Simulation summary

Formula; System; Theory; Remark; Surface-normal component of the infrared intensity per cell [km/mol]
α-cristobalite SiO2(101) surface with 4.9 single silanol groups per nm²; "band of the Si-O stretch of OH bonded to Si (mixed with the motion of the slab's own bonds; one mode per cell) at the reacting site before the step O-HfCl3* + H2 → O-HfHCl2* + HCl (earlier: HfCl4 binds at O-H and loses Cl as HCl), computational cell 1.6 nm² in area"; HSE06-D3(BJ); not checked against measurements; 26